Calculated properties

r²SCAN with HSE06's shift gives amorphous aluminum hafnium scandium silicon oxide (Al0.52Hf0.27Sc0.16Si0.05O1.66) (remark: a learned potential made the glass) a computed Tauc gap of 5.79 eV and a refractive index at 633 nm of 1.872.

r²SCAN with HSE06's shift gives amorphous hafnium yttrium silicon zirconium oxide (Hf0.33Y0.25Si0.24Zr0.18O1.875) (remark: a learned potential made the glass) a computed Tauc gap of 5.57 eV and a refractive index at 633 nm of 1.948.

r²SCAN with HSE06's shift predicts that amorphous aluminum titanium hafnium oxide (Al0.69Ti0.16Hf0.15O1.655) (remark: a learned potential made the glass) has a computed Tauc gap of 4.51 eV and a refractive index at 633 nm of 1.883.

r²SCAN with HSE06's shift gives amorphous Hf79La21 oxynitride with 7% N (remark: a learned potential made the glass) a computed Tauc gap of 4.35 eV and a refractive index at 633 nm of 2.118.

r²SCAN with HSE06's shift gives amorphous IGTO (Sn:Ga:In = 53:36:11) (remark: a learned potential made the glass) a computed Tauc gap of 2.42 eV and a refractive index at 633 nm of 2.022.

r²SCAN with HSE06's shift gives amorphous Si-P-Ba-O (cation ratio Si:P:Ba = 85:9:6) (remark: a learned potential made the glass) a computed Tauc gap of 7.21 eV and a refractive index at 633 nm of 1.477.

r²SCAN with HSE06's shift gives amorphous As43S40Se17 (remark: a learned potential made the glass; this method failed a lab check: Tauc gap, between like materials) a computed Tauc gap of 1.69 eV.

r²SCAN with HSE06's shift gives amorphous aluminum strontium hafnium silicon oxide (Al0.64Sr0.22Hf0.07Si0.07O1.46) (remark: a learned potential made the glass) a computed Tauc gap of 5.75 eV and a refractive index at 633 nm of 1.691.